formula & symmetry & system & functional & result \\
\hline
orthorhombic LaYScGaC & Pmmm & 1 + 1 superlattice & PBEsol & volumetric mass density 5.292 g cm⁻³; average nearest-neighbor distance ⟨dNN⟩ 2.556 Å; unit-cell edge length a 4.482 Å; lattice constant b 4.887 Å; c lattice constant 5.078 Å; mean bond length at the Y site for 2-fold coordination 2.444 Å \\
monoclinic ordered Sc0.5Al0.25Ga0.25N & Pm & 1 + 1 superlattice & MACE-MPA-0 (machine-learned potential) & bulk modulus 145 GPa \\
tetragonal La2ScGaC & P4/mmm & - & PET-OMAD-S (machine-learned potential) & C44 33.37 GPa; maximum zone-centre phonon frequency ω_max of the modelled cell 294.4 cm-1; ν_VRH 0.298; aggregate compressional wave velocity VP 4.374 km/s; aggregate shear-wave velocity VS 2.345 km/s; θD from elastic constants 270.3 K \\
LaRu2AsSi & I4mm & - & r²SCAN & near-Fermi-level density of states (DOS, window half-width ≈ 0.4 eV) 0.405 states/eV per atom \\
Pb2Sn2TeSSe2 & Cm & 1 + 1 superlattice & r2SCAN+rVV10 & enthalpy of formation -0.51 eV/atom \\
L12 NbCo3 & - & - & BLYP & near-Fermi-level density of states (DOS, window half-width ≈ 0.4 eV) 1.014 states/eV per atom \\
tetragonal Ta4WRu3 & P4/mmm & - & PET-MAD-S 1.6 (machine-learned potential) & C44 87.19 GPa; maximum zone-centre phonon frequency ω_max of the modelled cell 189.6 cm-1; ν_VRH 0.329 \\
NbMoW6 & Pmmn & 2 + 2 superlattice & HSE06 & calculated energy band gap 0.00 eV \\